With r2SCAN meta-GGA, we obtain for W substituting for Al at the Σ5 (310)[001] symmetric tilt grain boundary in θ-CuAl2 (one solute atom per 0.91 nm²) (remark: not checked against measurements) a minimum segregation energy over all sites, relative to a substitutional site in bulk CuAl2 (negative if bound) of -0.55 eV.